Simulation summary

crystal	space group	theory	magnetization M [μB per atom]
tetragonal ordered Na0.5Li0.5AlTe2	#82	r2SCAN+rVV10	0.00